{"formula": "La₆In₅Al", "sg": "Immm", "xc": "DFT-r2SCAN", "unscreened intraband plasma energy [eV]": 2.90, "minimum unscreened plasma energy over polarizations [eV]": 2.80, "lowest plasmon frequency [eV]": 11.59, "localized surface plasmon resonance quality factor −ε_1/ε_2 at 633 nm": 0.09, "percentage of solar radiation absorbed by an opaque slab [%]": 38, "daylight transmittance of a 10 nm film [%]": 20}
{"formula": "BaZn2SnSi", "sg": "I4mm", "xc": "DFT-r2SCAN", "unscreened intraband plasma energy [eV]": 3.65, "minimum unscreened plasma energy over polarizations [eV]": 2.78, "lowest plasmon frequency [eV]": 12.25, "percentage of solar radiation absorbed by an opaque slab [%]": 46, "daylight transmittance of a 10 nm film [%]": 18, "energy width ΔE of the hyperbolic window [eV]": 0.00}
{"formula": "Pd6Cu2Zn", "sg": "Fmmm", "xc": "DFT-r2SCAN", "unscreened intraband plasma energy [eV]": 6.14, "minimum unscreened plasma energy over polarizations [eV]": 5.69, "localized surface plasmon resonance quality factor −ε_1/ε_2 at 633 nm": 0.63, "percentage of solar radiation absorbed by an opaque slab [%]": 32, "daylight transmittance of a 10 nm film [%]": 28, "energy width ΔE of the hyperbolic window [eV]": 0.00}
{"formula": "CoPt₂Cu", "sg": "R3̄m", "xc": "DFT-r2SCAN", "unscreened intraband plasma energy [eV]": 6.96, "minimum unscreened plasma energy over polarizations [eV]": 5.24, "localized surface plasmon resonance quality factor −ε_1/ε_2 at 633 nm": 0.64, "percentage of solar radiation absorbed by an opaque slab [%]": 28, "daylight transmittance of a 10 nm film [%]": 22, "energy width ΔE of the hyperbolic window [eV]": 0.00}
{"formula": "Sr₃Cu₂Ag₄", "sg": "C2/m", "xc": "DFT-r2SCAN", "unscreened intraband plasma energy [eV]": 4.96, "minimum unscreened plasma energy over polarizations [eV]": 4.02, "lowest plasmon frequency [eV]": 7.22, "localized surface plasmon resonance quality factor −ε_1/ε_2 at 633 nm": 0.54, "percentage of solar radiation absorbed by an opaque slab [%]": 37, "daylight transmittance of a 10 nm film [%]": 38}
{"formula": "La₅Pd₅Pt₂", "sg": "C2/m", "xc": "DFT-r2SCAN", "unscreened intraband plasma energy [eV]": 2.80, "minimum unscreened plasma energy over polarizations [eV]": 2.49, "lowest plasmon frequency [eV]": 10.19, "percentage of solar radiation absorbed by an opaque slab [%]": 47, "daylight transmittance of a 10 nm film [%]": 33, "energy width ΔE of the hyperbolic window [eV]": 0.00}
{"formula": "ZrTaCu₂Ge₄", "sg": "P4mm", "xc": "DFT-r2SCAN", "unscreened intraband plasma energy [eV]": 3.40, "minimum unscreened plasma energy over polarizations [eV]": 1.85, "lowest plasmon frequency [eV]": 18.36, "percentage of solar radiation absorbed by an opaque slab [%]": 43, "daylight transmittance of a 10 nm film [%]": 18, "energy width ΔE of the hyperbolic window [eV]": 0.11}
{"formula": "Ba₃InO", "sg": "Pm3̄m", "xc": "r2SCAN+rVV10", "unscreened intraband plasma energy [eV]": 2.84, "lowest plasmon frequency [eV]": 6.22, "percentage of solar radiation absorbed by an opaque slab [%]": 58, "daylight transmittance of a 10 nm film [%]": 47, "mean imaginary part of the interband dielectric function from 800 to 2500 nm": 10}
{"formula": "BaPtAuBiSb", "sg": "P21/m", "xc": "r2SCAN+rVV10", "unscreened intraband plasma energy [eV]": 4.00, "minimum unscreened plasma energy over polarizations [eV]": 3.11, "lowest plasmon frequency [eV]": 11.84, "localized surface plasmon resonance quality factor −ε_1/ε_2 at 633 nm": 0.18, "percentage of solar radiation absorbed by an opaque slab [%]": 45, "daylight transmittance of a 10 nm film [%]": 36}
{"formula": "YSi₃", "sg": "I4/mmm", "xc": "DFT-r2SCAN", "unscreened intraband plasma energy [eV]": 4.25, "minimum unscreened plasma energy over polarizations [eV]": 3.72, "lowest plasmon frequency [eV]": 16.78, "localized surface plasmon resonance quality factor −ε_1/ε_2 at 633 nm": 0.09, "percentage of solar radiation absorbed by an opaque slab [%]": 35, "daylight transmittance of a 10 nm film [%]": 14}
{"formula": "Zr2NiAl3", "sg": "P63/mmc", "xc": "DFT-r2SCAN", "unscreened intraband plasma energy [eV]": 3.31, "minimum unscreened plasma energy over polarizations [eV]": 2.66, "lowest plasmon frequency [eV]": 17.20, "percentage of solar radiation absorbed by an opaque slab [%]": 45, "daylight transmittance of a 10 nm film [%]": 23, "energy width ΔE of the hyperbolic window [eV]": 0.00}
{"formula": "Ni4InSb12", "sg": "Im-3", "xc": "DFT-r2SCAN", "unscreened intraband plasma energy [eV]": 3.91, "lowest plasmon frequency [eV]": 15.47, "percentage of solar radiation absorbed by an opaque slab [%]": 36, "daylight transmittance of a 10 nm film [%]": 14, "mean imaginary part of the interband dielectric function from 800 to 2500 nm": 44}
{"formula": "RbAlSi", "sg": "P4/nmm", "xc": "DFT-r2SCAN", "unscreened intraband plasma energy [eV]": 2.11, "minimum unscreened plasma energy over polarizations [eV]": 0.14, "lowest plasmon frequency [eV]": 0.68, "width of the transparent window on the high-energy side of the plasmon [eV]": 0.00, "percentage of solar radiation absorbed by an opaque slab [%]": 63, "daylight transmittance of a 10 nm film [%]": 37}
{"formula": "Pd₈Ge₂Si", "sg": "C2/m", "xc": "DFT-r2SCAN", "unscreened intraband plasma energy [eV]": 4.76, "minimum unscreened plasma energy over polarizations [eV]": 3.75, "lowest plasmon frequency [eV]": 15.48, "localized surface plasmon resonance quality factor −ε_1/ε_2 at 633 nm": 0.15, "percentage of solar radiation absorbed by an opaque slab [%]": 41, "daylight transmittance of a 10 nm film [%]": 26}
{"formula": "Sc₃Rh₄Ga₈", "sg": "Fm3̄m", "xc": "DFT-r2SCAN", "unscreened intraband plasma energy [eV]": 3.46, "lowest plasmon frequency [eV]": 15.76, "percentage of solar radiation absorbed by an opaque slab [%]": 46, "daylight transmittance of a 10 nm film [%]": 29, "mean imaginary part of the interband dielectric function from 800 to 2500 nm": 31}
{"formula": "Y₃Ag₄Si₄", "sg": "Immm", "xc": "DFT-r2SCAN", "unscreened intraband plasma energy [eV]": 2.95, "minimum unscreened plasma energy over polarizations [eV]": 2.08, "lowest plasmon frequency [eV]": 14.46, "percentage of solar radiation absorbed by an opaque slab [%]": 51, "daylight transmittance of a 10 nm film [%]": 24, "energy width ΔE of the hyperbolic window [eV]": 0.00}
{"formula": "La₂Pt₉Al₁₆", "sg": "Immm", "xc": "DFT-r2SCAN", "unscreened intraband plasma energy [eV]": 4.04, "minimum unscreened plasma energy over polarizations [eV]": 2.22, "lowest plasmon frequency [eV]": 16.46, "localized surface plasmon resonance quality factor −ε_1/ε_2 at 633 nm": 0.05, "percentage of solar radiation absorbed by an opaque slab [%]": 42, "daylight transmittance of a 10 nm film [%]": 30}
{"formula": "Mg₅Ag₄Bi", "sg": "P4/mmm", "xc": "DFT-r2SCAN", "unscreened intraband plasma energy [eV]": 6.54, "minimum unscreened plasma energy over polarizations [eV]": 5.42, "lowest plasmon frequency [eV]": 9.60, "localized surface plasmon resonance quality factor −ε_1/ε_2 at 633 nm": 1.5, "percentage of solar radiation absorbed by an opaque slab [%]": 17, "daylight transmittance of a 10 nm film [%]": 24}
{"formula": "HoRh₃C", "sg": "Pm3̄m", "xc": "DFT-r2SCAN", "unscreened intraband plasma energy [eV]": 1.99, "lowest plasmon frequency [eV]": 7.81, "percentage of solar radiation absorbed by an opaque slab [%]": 48, "daylight transmittance of a 10 nm film [%]": 16, "mean imaginary part of the interband dielectric function from 800 to 2500 nm": 24}
{"formula": "La₃Rh₂Pt₂Ge₄", "sg": "Immm", "xc": "DFT-r2SCAN", "unscreened intraband plasma energy [eV]": 2.81, "minimum unscreened plasma energy over polarizations [eV]": 2.38, "lowest plasmon frequency [eV]": 13.11, "percentage of solar radiation absorbed by an opaque slab [%]": 50, "daylight transmittance of a 10 nm film [%]": 36, "energy width ΔE of the hyperbolic window [eV]": 0.00}
{"formula": "SrMg₂Pd₂", "sg": "I4/mmm", "xc": "DFT-r2SCAN", "unscreened intraband plasma energy [eV]": 4.78, "minimum unscreened plasma energy over polarizations [eV]": 4.50, "lowest plasmon frequency [eV]": 6.86, "localized surface plasmon resonance quality factor −ε_1/ε_2 at 633 nm": 1.4, "percentage of solar radiation absorbed by an opaque slab [%]": 28, "daylight transmittance of a 10 nm film [%]": 47}
{"formula": "MoRhPt", "sg": "Imm2", "xc": "DFT-r2SCAN", "unscreened intraband plasma energy [eV]": 6.60, "minimum unscreened plasma energy over polarizations [eV]": 4.49, "percentage of solar radiation absorbed by an opaque slab [%]": 32, "daylight transmittance of a 10 nm film [%]": 7, "energy width ΔE of the hyperbolic window [eV]": 0.00, "mean imaginary part of the interband dielectric function from 800 to 2500 nm": 43}
{"formula": "Ca2Al3Si4", "sg": "Cmc21", "xc": "DFT-r2SCAN", "unscreened intraband plasma energy [eV]": 3.85, "minimum unscreened plasma energy over polarizations [eV]": 2.52, "lowest plasmon frequency [eV]": 15.11, "localized surface plasmon resonance quality factor −ε_1/ε_2 at 633 nm": 0.17, "percentage of solar radiation absorbed by an opaque slab [%]": 34, "daylight transmittance of a 10 nm film [%]": 13}
{"formula": "Cu₂BSe₃", "sg": "Cmc2₁", "xc": "DFT-r2SCAN", "unscreened intraband plasma energy [eV]": 2.52, "minimum unscreened plasma energy over polarizations [eV]": 2.05, "lowest plasmon frequency [eV]": 18.97, "percentage of solar radiation absorbed by an opaque slab [%]": 66, "daylight transmittance of a 10 nm film [%]": 86, "energy width ΔE of the hyperbolic window [eV]": 0.00}